Compound; Symmetry; Case; Theory; Remark; Result
FeRhCaAsP; Imm2; +2.25% shear strain between [010] and [001]; DFT-PBEsol; doubtful: it relaxed to a cell whose proportions differ from the given one's by over 8%; "density of states within about 0.2 eV of the Fermi energy 0.487 states/eV per atom; E_strained − E_unstrained 1.518 meV/atom; shear component of the stress tensor 1.412 GPa"
NiPtBa₂Sb₂; P-6m2; -; rev-vdW-DF2; -; "density of states within about 0.2 eV of the Fermi energy 0.927 states/eV per atom; degree of spin polarisation around E_F -9.87 %; maximum atom-resolved spin moment 0.144 μB"
AuRh; I4₁/amd; -; DFT-r2SCAN; -; "density of states within about 0.2 eV of the Fermi energy 0.717 states/eV per atom; average Fermi velocity 4.441 10⁵ m/s; degree of spin polarisation around E_F -52.99 %; maximum atom-resolved spin moment 1.064 μB"
TiWSi₃C₅; P3m1; -; DFT (LDA); -; density of states within about 0.2 eV of the Fermi energy 0.339 states/eV per atom